{"compound": "AlN(0001), with three F for every four top Al atoms", "system": "surface Al atom (bonded to 3 N, and to O of the adsorbate; 1.8 Å below the adsorbate-free surface's top heavy atom) beside intact adsorbed H2O, coverage 1.00 per nm²", "method": "r2SCAN+rVV10", "remark": "the slab has an unscreened polarization field; a bond of the surface opens", "smallest bonded Al–N distance [Å]": 1.88, "longest Al–N bond length [Å]": 1.89, "d(Al–O_ads) [Å]": 1.85}